DFT results

formula & symmetry & system & functional & substitution energy [eV] \\
\hline
γ-Ba4Ta2O9 & P63/m & In substitutional on Ta (InTa), 1 in every 4 substituted & SevenNet-0 (machine-learned potential) & 8.75 \\
wurtzite GaP & - & Ir substitutional on Ga (IrGa), 1 in every 18 substituted & GGA-PBEsol & 1.78 \\